orthorhombic CdSbSnBr (space group Pmmn) (uniaxially strained by +1.5% along [010], zero transverse strain) was studied in DFT (PBEsol), where its mean distance to the closest neighbouring atom equals 3.036 Å, its minimum first-shell distance around Cd equals 2.949 Å and its maximum first-shell bond length around cadmium equals 3.010 Å.
Within DFT (PBE), K2AgCoF6 (space group Fm-3m) (+0.5% biaxial strain in the (001) plane) (remark: doubtful: the cell may not be fully relaxed) is found to have a mean distance to the closest neighbouring atom of 2.207 Å, a minimum first-shell distance around Ag of 2.307 Å, a maximum first-shell bond length around silver of 2.345 Å and a perpendicular strain ε⊥ along the (001) normal of -0.443 %.
orthorhombic Zr4SiC (space group Imma) (+1.6% biaxial strain parallel to (001), zero out-of-plane strain) was studied in DFT (PBEsol), where its mean distance to the closest neighbouring atom equals 2.349 Å, its minimum first-shell distance around Si equals 2.570 Å and its maximum first-shell bond length around silicon equals 2.589 Å.
Within DFT (PBEsol), anatase (TiO2) ([100], [001] shear strain component = +3%) is found to have a mean distance to the closest neighbouring atom of 1.928 Å, a minimum first-shell distance around Ti of 1.926 Å and a maximum first-shell bond length around titanium of 1.986 Å.